{"formula": "AgPt₄U", "sg": "F4̄3m, #216", "xc": "MS1", "computed E_gap [eV]": 0.00}
{"formula": "Al₃Rh", "sg": "P6₃/mmc, #194", "xc": "WC", "N(E) within ~0.2 eV of EF [states/eV per atom]": 0.211}
{"formula": "CuAg₇", "sg": "Pmmm, #47", "xc": "EAM (force field)", "average volume per atom [A^3/atom]": 16.5}
{"formula": "SnCaN₂", "sg": "Pmmn, #59", "case": "lattice parameters set to CaTiN₂ values", "xc": "r2SCAN", "mean distance to the closest neighbouring atom [Å]": 1.999, "average of the 5 shortest interatomic distances from the Sn site [Å]": 2.050}
{"formula": "Fe₃B", "sg": "Pnma, #62", "xc": "EV93", "computed E_gap [eV]": 0.00}
{"formula": "Li₂MgSiS₂Se₂", "sg": "Pm, #6", "case": "Pm-type order, 58% pairs of dissimilar atoms", "xc": "r2SCAN", "remark": "doubtful", "mh* (harmonic average over directions) [m_0]": 1.349}
{"formula": "InNiY", "sg": "C2/m, #12", "xc": "r2SCAN", "average of the 9 shortest interatomic distances from the Ni site [Å]": 2.726}
{"formula": "Cu₄PtNb", "sg": "F4̄3m, #216", "xc": "MS2", "computed E_gap [eV]": 0.00}
{"formula": "AlZn₂AgSc₄", "sg": "C2/m, #12", "case": "C2/m-type ordering", "xc": "r2SCAN", "formation energy [eV atom⁻¹]": -0.40}
{"formula": "SrCuO2", "sg": "Cmcm", "xc": "PBEsol+SOC", "N(E) within ~0.2 eV of EF [states/eV per atom]": 0.721, "maximum site-projected spin moment [Bohr magnetons]": 0.175, "maximum absolute m_orb over all atomic sites [Bohr magnetons]": 0.020}
{"formula": "C15 Ni₂Hf", "sg": "Fd3̄m, #227", "xc": "LDA", "N(E) within ~0.2 eV of EF [states/eV per atom]": 0.674}
{"formula": "PtW₃S₆Se₂", "sg": "P3m1, #156", "xc": "HLE17", "N(E) within ~0.4 eV of EF [states/eV per atom]": 0.405}